orthorhombic C3 V4 (No. 65), Be(i) center by r2SCAN meta-GGA -> E_b of one added Be atom -1.64 eV, change in cell volume induced by one extra beryllium atom 6.9 Å3, change in total cell magnetisation on addition of one beryllium atom 0.00 μB
monoclinic Ca1 O6 Sr2 Te1 (No. 14) by r²SCAN+U, scaled to measurement -> photoluminescence (PL) emission energy of divalent manganese from r2SCAN with a Hubbard U correction 2.24 eV
CaNbN2 (R-3m) by r2SCAN meta-GGA -> D_calc 5.53 g/cm3, energy relative to competing phases 18 meV per atom, E_coh 5.89 eV/atom, Fermi-level density of states 0.41 per eV per atom
Ti2CS MAX phase by r2SCAN meta-GGA -> magnetic moment 0.0 Bohr magnetons per atom